Compound & Space group & Functional & Volume [Å3/atom] \\
\hline
TaNiTi2 & P4/mmm & DFT (PBEsol) & 15.1 \\